DFT results

isotropic Eliashberg theory in r2SCAN predicts that TcRu (Pmma) (spin-orbit: if heavy) has an isotropic Eliashberg Tc (r2SCAN, SOC-corrected where applicable) of 5.3 K. Eliashberg theory (on r2SCAN's linear response, with PBEsol's spin-orbit correction) predicts that Sc4Pd3AuHg4 (P4mm) (spin-orbit: if heavy) has an isotropic Eliashberg Tc (r2SCAN, SOC-corrected where applicable) of 0.0 K, an anisotropic Eliashberg Tc (r2SCAN, with any spin-orbit correction) of 0.0 K, an EPC constant λ (r2SCAN, SOC-corrected where applicable) of 0.25, an α²F-weighted log-average phonon energy from r2SCAN, including any correction for SOC of 11.1 meV, a linear specific heat coefficient γel (r2SCAN, incl. any SOC correction) of 11.04 mJ/(mol K²) and a λ⟨ω²⟩ of 58 meV². isotropic Eliashberg theory in r2SCAN predicts that Sc5GeS4 (I4/m) has an isotropic Eliashberg Tc (r2SCAN, SOC-corrected where applicable) of 0.4 K. isotropic Eliashberg theory in r2SCAN predicts that TiV3O (P4/mmm) (spin-orbit: if heavy) has an isotropic Eliashberg Tc (r2SCAN, SOC-corrected where applicable) of 1.6 K. isotropic Eliashberg theory in r2SCAN predicts that Y3AlSi5 (P-62m) (spin-orbit: if heavy) has an isotropic Eliashberg Tc (r2SCAN, SOC-corrected where applicable) of 4.4 K. isotropic Eliashberg theory in r2SCAN gives Y3AlO (Pm-3m) (spin-orbit: if heavy) an isotropic Eliashberg Tc (r2SCAN, SOC-corrected where applicable) of 0.7 K. Eliashberg theory (on r2SCAN's linear response, with PBEsol's spin-orbit correction) gives PtSn4 (Ccce) (spin-orbit: if heavy) an isotropic Eliashberg Tc (r2SCAN, SOC-corrected where applicable) of 0.0 K, an anisotropic Eliashberg Tc (r2SCAN, with any spin-orbit correction) of 0.0 K, an EPC constant λ (r2SCAN, SOC-corrected where applicable) of 0.34, an α²F-weighted log-average phonon energy from r2SCAN, including any correction for SOC of 10.0 meV, a linear specific heat coefficient γel (r2SCAN, incl. any SOC correction) of 4.11 mJ/(mol K²) and a λ⟨ω²⟩ of 49 meV². isotropic Eliashberg theory in r2SCAN predicts that Y3NS (C2/m) (spin-orbit: if heavy) has an isotropic Eliashberg Tc (r2SCAN, SOC-corrected where applicable) of 0.0 K. Eliashberg theory (on r2SCAN's linear response, with PBEsol's spin-orbit correction) gives LuZrCdTl5 (P4/mmm) (spin-orbit: if heavy) an isotropic Eliashberg Tc (r2SCAN, SOC-corrected where applicable) of 1.1 K, an anisotropic Eliashberg Tc (r2SCAN, with any spin-orbit correction) of 1.1 K, an EPC constant λ (r2SCAN, SOC-corrected where applicable) of 0.58, an α²F-weighted log-average phonon energy from r2SCAN, including any correction for SOC of 7.7 meV, a linear specific heat coefficient γel (r2SCAN, incl. any SOC correction) of 13.46 mJ/(mol K²) and a r2SCAN London penetration depth λL in the clean limit, including any SOC correction of 57 nm. isotropic Eliashberg theory in r2SCAN predicts that V2RuSi (Ama2) (spin-orbit: if heavy) has an isotropic Eliashberg Tc (r2SCAN, SOC-corrected where applicable) of 0.4 K. Eliashberg theory (on r2SCAN's linear response, with PBEsol's spin-orbit correction) gives Sc3Ru4Sn (Im-3m) (spin-orbit: if heavy) an isotropic Eliashberg Tc (r2SCAN, SOC-corrected where applicable) of 0.0 K, an anisotropic Eliashberg Tc (r2SCAN, with any spin-orbit correction) of 0.0 K, an EPC constant λ (r2SCAN, SOC-corrected where applicable) of 0.22, an α²F-weighted log-average phonon energy from r2SCAN, including any correction for SOC of 18.3 meV, a linear specific heat coefficient γel (r2SCAN, incl. any SOC correction) of 12.96 mJ/(mol K²) and a r2SCAN λ⟨ω²⟩ with spin-orbit correction where applied of 91 meV². Eliashberg theory (on r2SCAN's linear response, with PBEsol's spin-orbit correction) gives La2SnH (P4/nmm) (spin-orbit: if heavy) an isotropic Eliashberg Tc (r2SCAN, SOC-corrected where applicable) of 0.7 K, an anisotropic Eliashberg Tc (r2SCAN, with any spin-orbit correction) of 0.8 K, an EPC constant λ (r2SCAN, SOC-corrected where applicable) of 0.48, an α²F-weighted log-average phonon energy from r2SCAN, including any correction for SOC of 10.5 meV, a linear specific heat coefficient γel (r2SCAN, incl. any SOC correction) of 11.50 mJ/(mol K²) and a r2SCAN London penetration depth λL in the clean limit, including any SOC correction of 98 nm. isotropic Eliashberg theory in r2SCAN predicts that PS2 (P-3m1) (spin-orbit: if heavy) has an isotropic Eliashberg Tc (r2SCAN, SOC-corrected where applicable) of 11.2 K. isotropic Eliashberg theory in r2SCAN predicts that Cs7Ag3 (P-3m1) (spin-orbit: if heavy) (remark: relaxed again to a volume 9% larger than its try's) has an isotropic Eliashberg Tc (r2SCAN, SOC-corrected where applicable) of 0.0 K. Eliashberg theory (on r2SCAN's linear response, with PBEsol's spin-orbit correction) predicts that TaWB2 (Amm2) (spin-orbit: if heavy) has an isotropic Eliashberg Tc (r2SCAN, SOC-corrected where applicable) of 2.9 K, an anisotropic Eliashberg Tc (r2SCAN, with any spin-orbit correction) of 3.0 K, a total EPC strength of 0.55, a logarithmic average phonon frequency ω_log of 26.1 meV, a linear specific heat coefficient γel (r2SCAN, incl. any SOC correction) of 4.91 mJ/(mol K²) and a r2SCAN London penetration depth λL in the clean limit, including any SOC correction of 40 nm. Eliashberg theory (on r2SCAN's linear response, with PBEsol's spin-orbit correction) gives Sr2La2CdZnTl2 (P-4m2) (spin-orbit: if heavy) an isotropic Eliashberg Tc (r2SCAN, SOC-corrected where applicable) of 0.0 K, an anisotropic Eliashberg Tc (r2SCAN, with any spin-orbit correction) of 0.0 K, an EPC constant λ (r2SCAN, SOC-corrected where applicable) of 0.32, an α²F-weighted log-average phonon energy from r2SCAN, including any correction for SOC of 7.6 meV, a linear specific heat coefficient γel (r2SCAN, incl. any SOC correction) of 9.63 mJ/(mol K²) and a λ⟨ω²⟩ of 25 meV².